Calculated properties

| compound | space group | functional | result |
|---|---|---|---|
| RbTlV2Cl8 | R-3 | r2SCAN+U+rVV10 shifted to the HSE06 gap | n_o(589 nm) 1.82; n_c(589 nm) 1.81 |
| Rb2Sr2IrO6 | C2/m | r2SCAN shifted to the HSE06 gap | n(589 nm, E ⊥ ab) 2.10; n (E ∥ a, λ = 589 nm) 2.19; n (E ∥ b, λ = 589 nm) 2.30 |
| B5 Nb1 O10 | P21/c, no. 14 | r2SCAN shifted to the HSE06 gap | index of refraction at 589 nm for light polarized 22° from the c-axis 1.62; principal refractive index at 589 nm (20° from a) 1.65; n (E ∥ b, λ = 589 nm) 1.69 |
| Cu1 F12 Rb6 | R-3, no. 148 | r2SCAN shifted to the HSE06 gap | n_o(589 nm) 1.47; n_c(589 nm) 1.53 |
| lucabindiite (KAs4O6Cl) | - | r2SCAN+rVV10 shifted to the HSE06 gap | n_o(589 nm) 1.99; n_c(589 nm) 1.83 |
| Dion–Jacobson CsBiNb2O7 | - | r2SCAN shifted to the HSE06 gap | n (E ∥ a, λ = 589 nm) 2.18; n (E ∥ b, λ = 589 nm) 2.18; n_c(589 nm) 2.15 |
| Ag1 Br5 Np1 | C2/c, no. 15 | r2SCAN+rVV10 shifted to the HSE06 gap | principal refractive index at 589 nm (51° from a) 2.09; n (E ∥ b, λ = 589 nm) 2.18; index of refraction at 589 nm for light polarized 25° from the c-axis 2.21 |
| Hf1 Mg1 O4 Zn1 | Imma, no. 74 | r2SCAN shifted to the HSE06 gap | n (E ∥ a, λ = 589 nm) 1.87; n (E ∥ b, λ = 589 nm) 1.94; n_c(589 nm) 1.95 |
| Al1 In1 Se3 | Cmc21, no. 36 | r2SCAN+rVV10 shifted to the HSE06 gap | n (E ∥ a, λ = 589 nm) 2.97; n (E ∥ b, λ = 589 nm) 2.92; n_c(589 nm) 2.97 |
| Ag2 Ba1 Br8 Mn1 | P-1, no. 2 | r2SCAN+U+rVV10 shifted to the HSE06 gap | principal refractive index at 589 nm (34° from a) 1.19; index of refraction at 589 nm for light polarized 46° from the c-axis 1.63; index of refraction at 589 nm along a principal axis tilted 35° from b 2.66 |
| Ag3 F1 I2 | Cmcm, no. 63 | r2SCAN+rVV10 shifted to the HSE06 gap | n (E ∥ a, λ = 589 nm) 2.30; n (E ∥ b, λ = 589 nm) 2.39; n_c(589 nm) 2.31 |
| BePH | C2/m | r2SCAN+rVV10 shifted to the HSE06 gap | n_c(589 nm) 2.45; n (E ∥ a, λ = 589 nm) 2.79; n (E ∥ b, λ = 589 nm) 2.82 |